First-principles data

[r2SCAN+rVV10] TiCuBe12 (space group Fm-3c): magnetic moment per atom = 0.00 μB per atom